The reaction O-Hf(NEtMe)(OH)2* + H2O → O-Hf(OH)3* + HNEtMe (co-reactant's ligand exchange; following O-H* + Hf(NEtMe)4 → O-Hf(NEtMe)3* + HNEtMe and then O-Hf(NEtMe)3* + H2O → O-Hf(NEtMe)2(OH)* + HNEtMe and then O-Hf(NEtMe)2(OH)* + H2O → O-Hf(NEtMe)(OH)2* + HNEtMe; the grafted Hf is bonded to one O and one OH of the surface) on α-cristobalite SiO2(101) with 4.9 single silanols per nm² (1.63 nm² cell) was studied in r²SCAN+rVV10, where its d(H–N) at the TS (bond formed) equals 1.48 Å, its d(Hf–O) at the TS (bond formed) equals 2.33 Å, its R(O-H) in the transition-state geometry, bond broken equals 1.11 Å, its R(Hf-N) in the transition-state geometry, bond broken equals 2.14 Å and its lower bound on the imaginary mode frequency at the first-order saddle point equals 436 cm⁻¹.
Within r²SCAN+rVV10, the reaction O-H* + Sn(NMe2)4 → O-Sn(NMe2)3* + HNMe2 (first ligand exchange) on m-HfO2(001) surface hydroxylated with 7.6 bridge-bonded OH per nm² (1.06 nm² supercell) (remark: crowded by its periodic images) is found to have a d(H–N) at the TS (bond formed) of 1.40 Å, a d(Sn–O) at the TS (bond formed) of 2.18 Å, a R(O-H) in the transition-state geometry, bond broken of 1.13 Å, a R(Sn-N) in the transition-state geometry, bond broken of 2.13 Å and a lower bound on the imaginary mode frequency at the first-order saddle point of 178 cm⁻¹.
Within r²SCAN+rVV10, the reaction O-H* + SiMe3(NMe2) → O-SiMe3* + HNMe2 (SiMe3(NMe2) = (dimethylamino)trimethylsilane) on TiN(111), with a full layer of O in the places of the next N, and H on one O in three (0.93 nm² cell) is found to have a d_TS(H–N) of the bond formed in the reaction of 1.02 Å, a d_TS(Si–O) of the bond formed in the reaction of 1.97 Å, an O–H separation at the saddle point for the bond that breaks of 1.80 Å, a Si–N separation at the saddle point for the bond that breaks of 2.07 Å, a lower bound on the saddle-point imaginary frequency of 77 cm⁻¹ and a ZPE contribution to the energy of the transition state measured from the separated reactants of 0.20 eV.